{"formula": "gas-phase bond cleavage in ZrCl(NH2)3⁻ yielding Zr(NH2)3 + Cl⁻", "xc": "ωB97M-V//ωB97X-D3(BJ)", "remark": "not checked against measurements; the ion is at best metastable; a dipole-bound anion wouldn't show in this basis", "ΔE of dissociation at 0 K [eV]": 1.57}
{"formula": "gas-phase dissociation SnH2Et⁻ → SnHEt⁻ + H", "xc": "ωB97M-V//ωB97X-D3(BJ)", "remark": "not checked against measurements", "ΔE of dissociation at 0 K [eV]": 2.82}
{"formula": "gas-phase bond cleavage in GeF(OH)3⁻ yielding Ge(OH)3 + F⁻", "xc": "ωB97M-V//ωB97X-D3(BJ)", "remark": "not checked against measurements", "ΔE of dissociation at 0 K [eV]": 2.48}
{"formula": "the gas-phase dissociation IrCp(CO)(CNMe)⁻ → Ir(CO)(CNMe)⁻ + Cp", "case": "CNMe: methyl isocyanide", "xc": "ωB97M-V//ωB97X-D3(BJ)", "remark": "not checked against measurements; far from the other functionals; the ion is at best metastable; a dipole-bound anion wouldn't show in this basis", "ΔE of dissociation at 0 K [eV]": 2.53}